DFT results

PBEsol ΔSCF on r²SCAN+rVV10 geometries predicts that a surface Al atom (bonded to 3 O, and to Cl of the adsorbate; 0.4 Å above the adsorbate-free surface's top heavy atom; one of 3 alike) beside intact adsorbed ZrCl4 on bare α-Al2O3(0001) (coverage 0.73 per nm²) (remark: its lab check passed, but had no case like this; its calibration, in a metal, may not carry over) has an Al 2p3/2 core-level binding energy (CLBE, from the surface's pre-adsorption vacuum level, aligned to one measured peak) of 78.92 eV.
r²SCAN ΔSCF on r²SCAN+rVV10 geometries predicts that a surface Al atom (bonded to 6 Ni and 4 Al, and to O of the adsorbate; 0.1 Å above the adsorbate-free surface's top heavy atom; one of 4 alike) beside reacted O2 (split into 2 × O (on Al and Ni)) on pristine NiAl(110) (1.08 nm⁻² coverage) (remark: its lab check passed, but had no case like this; its calibration, in a metal, may not carry over; other products may be lower) has an Al 2p3/2 binding energy (referenced to the Fermi level, calibrated to one measured line) of 72.71 eV.
r²SCAN ΔSCF on r²SCAN+rVV10 geometries gives a surface Al atom (bonded to 6 Ru and 3 Al, and to Cl of the adsorbate; level with the adsorbate-free surface's top heavy atom) beside reacted SiMe3Cl (split into C2H6Si (on Ru), CH3 (on Ru) and Cl (on Al and Ru)) on bare RuAl(110) (coverage 1.00 per nm²) (remark: its lab check passed, but had no case like this; its calibration, in a metal, may not carry over; other products may be lower) an Al 2p3/2 binding energy (referenced to the Fermi level, calibrated to one measured line) of 72.24 eV.
r²SCAN ΔSCF on r²SCAN+rVV10 geometries gives an Al atom (in C2H6Al; bonded to 2 C, and to 2 O of the surface) of the adsorbed product of the step O-SiMe3* + AlMe3 → O-AlMe2* + SiMe4 (earlier: SiMe3(NMe2) binds at O-H and loses NMe2 as HNMe2) on (101)-oriented α-cristobalite SiO$_2$ with a single-silanol surface concentration of 4.9 × 10¹⁴ cm⁻² (0.61 nm⁻² coverage) (remark: its lab check passed, but had no case like this; its calibration, in a metal, may not carry over; the product may have lower forms) an Al 2p3/2 core-level binding energy (CLBE, from the surface's pre-adsorption vacuum level, aligned to one measured peak) of 79.08 eV.